Calculated properties

## coincidence site lattice grain boundary in copper (Σ = 17, (223) boundary plane)
r²SCAN results
grain boundary formation energy: 0.72 J/m2
GB excess volume: 0.190 angstrom
grain boundary specific resistivity: 0.1752 fΩ m²

## Σ5 (310) boundary in molybdenum
r2SCAN (relaxing) results
grain boundary formation energy: 1.85 J/m2
GB excess volume: 0.238 angstrom
grain boundary specific resistivity: 0.6576 fΩ m²

## (11-21) grain boundary of ruthenium
r2SCAN (on a learned potential's structure, coarse mesh, grain ang: 16, relaxed ang: 10) results
grain boundary formation energy: 1.01 J/m2